We ran r2SCAN on an O atom (bonded to 1 In and 2 Ga; 3.85 Å from the defect) at an O vacancy (charge +2; the missing O was bonded to 2 Ga and 1 Zn; nearest metals Zn at 2.0 Å, Ga at 2.3 Å, Ga at 2.6 Å, In at 3.0 Å and Ga at 3.7 Å) in amorphous In-Ga-Zn oxide (In:Ga:Zn = 1:4:1) (remark: such values missed their lab check; a learned potential made the glass; includes a lasting rearrangement of the glass) and found that its NQCC C_Q for ¹⁷O is 2.77 MHz and its EFG asymmetry parameter η is 0.57.
We ran HSE06 on N on Si's site with added H near the interface of SiO2 on Si(001) (model 2) (8.3 Å into the Si from interface 1) (remark: one site in one model; not checked against measurements) and found that its detachment energy of hydrogen as a free atom, with the charge state staying at +1 is 2.19 eV.
We ran r²SCAN+rVV10 on a free-standing wurtzite (P6_3mc) AlN(11-20) slab with 10 cation layers (with 4 adsorbed H2O per face in a 27 Å² surface unit cell) (remark: not checked against measurements) and found that its expansion (+) or contraction (−) of the 1–2 cation layer spacing relative to bulk (numbering starts at the outermost layer, both faces averaged) is 46.7 %, its expansion (+) or contraction (−) of the 2–3 cation layer spacing relative to bulk (numbering starts at the outermost layer, both faces averaged) is 0.8 %, its expansion (+) or contraction (−) of the 3–4 cation layer spacing relative to bulk (numbering starts at the outermost layer, both faces averaged) is -0.3 %, its expansion (+) or contraction (−) of the 4–5 cation layer spacing relative to bulk (numbering starts at the outermost layer, both faces averaged) is 0.1 % and its expansion (+) or contraction (−) of the 5–6 cation layer spacing relative to bulk (numbering starts at the outermost layer, both faces averaged) is 0.0 %.
When the L10 TiAl(101) / 7.2 F atoms per nm² / L10 TiAl(101) junction (sequence from the lowest layer up, close-packed rows parallel, top and bottom leads aligned) is calculated with RPBE (remark: the same calculation in r2SCAN missed its lab check; an idealized interface; the parted faces rebuild), the W_sep at the weakest cut is 0.93 J/m^2.
When a C atom (in C5H7O2; bonded to O and 2 C; one of 2 alike) of reacted acetylacetone (enol) (split into C5H7O2 (on La) and H (on O)) on hydroxylated hexagonal La2O3(0001), with 10.0 OH per nm² (coverage 0.83 per nm²) is calculated with HSE06 ΔSCF on r²SCAN+rVV10 geometries (remark: not checked against measurements; one of several forms of this termination; the surface is metastable, as it has a lower form; other products may be lower; a little less sure, as it converged slowly), the core-level C 1s binding-energy shift relative to C bonded to O and 2 C in gaseous Hacac, C-O 1.25 Å, C-C 1.43 to 1.50 Å is -1.92 eV.
We ran PBEsol on HSE06 geometries on the In–Co complex (In(Si)–Co(i)) in diamond cubic Si in Fd-3m (charge 0, spin 1, about C3v symmetry, nucleus: Si with 4 Si at 2.36 to 2.39 Å and 1 Co at 2.73 Å, 2.73 Å from the atom with the most spin, mean of 3 alike) and found that its ∫(ρ↑ − ρ↓) dV over the atom's Voronoi cell is 0.001 electrons.
We ran HSE06 on the In–Li complex (In(Hf)–Li(i)) in monoclinic HfO2 in P2_1/c (charge +1, spin 1/2, about C1 symmetry, nucleus: O with 2 Hf at 2.06 to 2.13 Å, 1 Li at 2.13 Å and 1 In at 2.15 Å, 4.95 Å from the atom with the most spin) (remark: the sign means little, as η is near 1) and found that its eQV_zz/h at the ¹⁷O nucleus is -2.33 MHz and its EFG asymmetry parameter η is 0.98.
We ran optB88-vdW//rev-vdW-DF2 on the reaction chd* → cyclo[CH2CHCHCHCHCH]* + H* on Mo(110) precovered with 3.6 N(CH3)2 per nm² (1.12 nm² cell, chd: 1,3-cyclohexadiene) (remark: the same calculation in rev-vdW-DF2 missed its lab check on clean surfaces' barriers; the layer rearranges into a higher form than its reference, and a lower one may exist) and found that its E_a from the adsorbed reactant is 0.31 eV and its transition-state destabilization relative to the clean surface, both energies referenced to the gas (positive = less stable) is 1.40 eV.
When the N–S complex (N(O)–S(O)) in beta-Ga2O3 (charge 0, spin 1/2, on the O site with 3 Ga at a mean 1.91 Å and the O site with 3 Ga at a mean 1.87 Å, about C1 symmetry, nucleus: Ga with 2 O at 1.82 to 1.84 Å, 1 N at 1.86 Å and 1 S at 2.19 Å, 1.86 Å from the atom with the most spin) is calculated with PBEsol on HSE06 geometries (remark: this charge is never the stable one), the e²qQ/h for ⁶⁹Ga is -21.9 MHz and the ∫(ρ↑ − ρ↓) dV over the atom's Voronoi cell is -0.001 electrons.
When the aqueous-phase hydrolysis of the Zr-O linkage by H3O⁺ in the Zr(OH)3-OZr(OH)3 cluster representing ZrO2 (4 additional explicit water molecules, 1 M etchant, hydrolysis) is calculated with PBE0-D3(BJ)/SMD//B3LYP-D4 (remark: this method missed its lab check; the change with temperature is unreliable; the metal has fewer neighbors than in many solids, so may react far more easily than its film; the metal may hold too few waters; ωB97M-V's barriers on metals are below measured ones; forms with a further bridge, which can be much lower, were left out), the log10 of the per-bond transition state theory rate in s⁻¹ at 80 °C in 1 M etchant is 5.8 and the log10 of the per-bond transition state theory rate in s⁻¹ at 160 °C in 1 M etchant is 7.1.
When an O vacancy near the interface between monoclinic HfO2(001) and amorphous SiO2, HfO2 on top (6.0 Å into the amorphous SiO2 from interface 1, total charge 0, reaction: Si-Si + NH3 → Si-NH2 + H-Si) is calculated with r²SCAN+rVV10 + transition-state theory with a kT/h prefactor (remark: one path at one site in one model; not checked against measurements), the log10(k_f/s⁻¹) with zero-point energy correction at 125 °C is -8.5, the log10(k_f/s⁻¹) with zero-point energy correction at 400 °C is 0.5, the base-10 logarithm of the reverse rate constant (s⁻¹) including zero-point energy at 125 °C is -14.4 and the base-10 logarithm of the reverse rate constant (s⁻¹) including zero-point energy at 400 °C is -3.0.
We ran r2SCAN on the Bi–S complex (Bi(Ge)–S(Ge)) in diamond-cubic Ge in Fd-3m (ground-state configuration in each charge state) and found that its relaxation volume at charge +1, Fermi level at the top of the valence band is 16.3 Å3, its charge-state +1 relaxation volume, Fermi level pinned to the conduction band edge is 23.8 Å3, its sensitivity of the defect formation energy to biaxial tensile strain in the (001) plane, charge state +1, electron chemical potential at the VBM is -95 meV/%, its dE_f/dε for uniaxial stress ∥ [110] (ε > 0 in tension, q = +1, E_F = E_VBM, min. over orientations) is -82 meV/% and its maximum strain derivative of the defect formation energy over orientations, uniaxial tension along [110], charge state +1, Fermi level at the VBM is -11 meV/%.
We ran HSE06 on r²SCAN geometries on the O atom (of those within 4 Å) whose 1s level changes most at interstitial H (charge -1) in amorphous oxide with a metal composition of In:Ga:Zn = 2:1:2 (remark: such values missed their lab check; a learned potential made the glass; some sites aren't minima in HSE06; some sites include a lasting rearrangement of the glass; most sites probably have a lower form) and found that its unsigned ¹⁷O QCC (C_Q), avg. of 28 sites is 4.03 MHz, its ¹⁷O NMR quadrupolar coupling magnitude abs(C_Q), lowest of 28 sites is 2.00 MHz, its unsigned ¹⁷O QCC (C_Q), max. over 28 sites is 6.09 MHz, its ¹⁷O C_Q magnitude std. dev. (1σ, 28 sites) is 1.12 MHz, its mean magnitude of the ¹⁷O quadrupolar coupling constant C_Q over the 3 sites coordinated by 2 In and 2 Zn is 3.41 MHz and its magnitude of the ¹⁷O quadrupole coupling constant C_Q (e²qQ/h), mean of 4 sites bonded to 3 In is 4.66 MHz.
We ran DD-r²SCAN on substitutional Ti (Ti(C)) in cubic diamond (C) (spin magnetic moments of 0 and 1 μB in charge states 0 and -1, respectively) (remark: from an extrapolated curve; such barriers missed their lab check, and real ones can be far lower) and found that its classical electron-capture energy barrier from the crossing of the configuration-coordinate curves, initial charge 0 is 0.66 eV.
We ran rev-vdW-DF2 on H2O adsorbed on Rh(211) precovered with 1.7 (MeCp) per nm² (1.78 nm² cell) (remark: the layer rearranges into a lower form than its reference) and found that its d(O_ads–Rh_surf), shortest is 2.35 angstrom and its maximum O-H bond length within the adsorbate is 0.99 angstrom.
When an ordered monolayer of the carboxylic acid C13H23F3O2 (R-COOH → RCOO* + H*, R = 12,12,12-trifluorododecyl, H* on a surface anion) on clean TiO2 anatase (101) (1-molecule cell, 2.58 molecules/nm²) is calculated with rev-vdW-DF2 (remark: not checked against measurements), the reaction energy per molecule relative to the uncoated surface and gas-phase molecules (negative = favorable) is -2.22 eV and the monolayer formation energy per unit area from the uncoated surface and the gas (negative if favourable) is -5.7 eV/nm².